- LaMo2Si2C (P4/mmm): r²SCAN+SOC cell volume per atom 16 Å^3/atom